According to ωB97M-V/SMD//B3LYP-D4, the aqueous cleavage of the Si-O bond of SiF3-OSi(OH)F2 (a cluster model of SiO2) by acid hydrolysis with H3O⁺ (3 further explicit waters, etchant at 1 mol/L, associative path) (remark: this method missed its lab check; probably too high, as the hydronium must stay beside the bond) has a free energy of the pre-reaction complex with respect to the isolated reactants at 25 °C of 30.4 kJ/mol, a relative Gibbs energy of TS1 (Si-O formation, 25 °C, separated reactants taken as zero) of 52.2 kJ/mol, a relative Gibbs energy of the intermediate adduct (25 °C, separated reactants taken as zero) of 40.0 kJ/mol, a Gibbs free energy ΔG at 25 °C of the second transition state, involving cleavage of the Si–O bond and 2 hydrogen transfers, referenced to infinitely separated reactants of 71.4 kJ/mol and a relative free energy of the product complex (PC) at 25 °C, with the sum of the isolated reactants set to zero of 52.6 kJ/mol.